{"formula": "pristine (-111) facet of m-HfO2", "case": "surface Hf atom (bonded to 6 O, and to C of the adsorbate; 0.9 Å below the adsorbate-free surface's top heavy atom) beside intact adsorbed AlMe2(OiPr), coverage 0.76 per nm²", "xc": "HSE06 ΔSCF on r2SCAN+rVV10 geometries", "remark": "its lab check passed, but had no case like this; its calibration, in a metal, may not carry over; less sure for a transition metal in a compound", "BE(Hf 4f7/2) relative to E_vac of the surface prior to adsorption (single-line experimental calibration) [eV]": 21.76}
{"formula": "polar o-Hf0.5Zr0.5O2 co-doped on the cation sublattice with Ge (6.25%) and Ti (6.25%)", "case": "stress-free, one quasi-random Hf14Zr14Ge2Ti2O64 cell, lowest unconstrained path found for polarization reversal in 32 formula units", "xc": "r2SCAN+rVV10", "remark": "not checked against measurements; may be too low; the saddle is unconfirmed", "ferroelectric switching barrier [meV per formula unit]": 7.6}
{"formula": "F-adsorbed Pd(111) (θ = 5.1 F/nm², initially adsorbate-free surface)", "case": "0.79 nm² cell", "xc": "r2SCAN+rVV10", "remark": "from a provisional projection; its electronic state is in doubt; r2SCAN+rVV10's magnetism here may be an artefact", "mean fluorine–palladium ICOHP for added fluorine bound to 3 palladium atoms in a face-centered cubic hollow site [eV]": -1.16, "ICOBI_avg(F–Pd) for fcc-hollow F adatoms each bound to 3 Pd": 0.15}
{"formula": "2H-AlN", "case": "complex formed by interstitial N and B incorporated on the Al sublattice, charge 0, spin 1/2, about Cs symmetry, nucleus: Al with 4 N at 1.86 to 1.88 Å, 2.93 Å from the atom with the most spin", "xc": "r2SCAN on HSE06 geometries", "remark": "the isotropic part lacks core polarization", "isotropic ²⁷Al HFCC [MHz]": -11.5, "²⁷Al dipolar hyperfine coupling b (A_∥ = a_iso + 2b) [MHz]": 0.44}
{"formula": "a-InGaZnO (In:Ga:Zn = 4:1:1)", "case": "Ga atom (bonded to 4 O at 1.79 to 1.89 Å), defect-free, quenched sample 6", "xc": "r2SCAN with semicore states", "remark": "such values missed their lab check; a learned potential made the glass", "⁷¹Ga NMR quadrupolar coupling parameter C_Q [MHz]": 22.8}
{"formula": "V_Ge near the SiO2/Si0.75Ge0.25(110) interface with Si0.75Ge0.25 coherently strained to Si", "case": "2.6 Å into the Si0.75Ge0.25 from interface 2, at a site bonded to 4 Si, Fermi level at the VBM of Si0.75Ge0.25, against Ge", "xc": "r2SCAN meta-GGA", "remark": "one site in one model; includes a wider rearrangement of the stack; the defect moves or rebonds away from this site; not converged with the cell's size; not checked against measurements", "formation energy (q = 0) [eV]": 3.55}
{"formula": "In-Ga-O in the amorphous phase (In:Ga at. ratio 3:1)", "case": "O atom (bonded to 3 In; to 4 In without the defect; 3.31 Å from the defect) at interstitial H (charge -1; as a hydroxyl; nearest metals In at 2.6 Å, In at 2.6 Å, In at 2.9 Å, In at 3.2 Å and In at 3.5 Å)", "xc": "HSE06 on r2SCAN geometries", "remark": "such values missed their lab check; a learned potential made the glass; metals trap two of the electrons, and in HSE06 such forms are almost never as stable as charge +1", "¹⁷O quadrupole coupling constant (C_Q) [MHz]": -5.24}
{"formula": "luzonite-type AlGa3As4", "case": "interstitial Mo atom, an ordered alloy", "xc": "r2SCAN meta-GGA", "Bader charge on Mo for defect charge state q = +2 [e]": 0.55, "Bader charge on Mo for defect charge state q = +1 [e]": 0.37, "Bader charge on Mo for defect charge state q = 0 [e]": 0.20}